DFT results

With PBE, we obtain for RbBiS2 (No. 166) (remark: doubtful) a hole effective mass mh* harmonically averaged over directions of 0.920 mₑ.
With vdW-DF-C09, we obtain for YGaN2 (No. 122) a hole effective mass mh* harmonically averaged over directions of 1.020 mₑ.
With WC, we obtain for ZnO a hole effective mass mh* harmonically averaged over directions of 0.457 mₑ. Experimentally, ZnO (P63mc) has a hole mass of 0.6 m_e (wurtzite, 298 K).
Calculations on Cu3InGa2O6 (No. 12) with LDA (remark: doubtful) yield a hole effective mass mh* harmonically averaged over directions of 2.425 mₑ.
With PBE, we obtain for Mg3ZnO4 (Pm-3m) (-3% biaxial strain in the (001) plane, other dimensions held) (remark: doubtful) a hole effective mass mh* harmonically averaged over directions of 0.884 mₑ.
Calculations on BN (No. 42) (under an applied pressure of 2 GPa) with r2SCAN yield a hole effective mass mh* harmonically averaged over directions of 0.926 mₑ.
With PBE, we obtain for ScGaN2 (P3m1) a hole effective mass mh* harmonically averaged over directions of 2.433 mₑ.
Calculations on zinc-blende BP (+3.38% shear, axes [110] and [001]) with PBE+D4 yield a hole effective mass mh* harmonically averaged over directions of 0.291 mₑ, a strain energy of 7.955 meV per atom and a tangential stress of 6.606 GPa.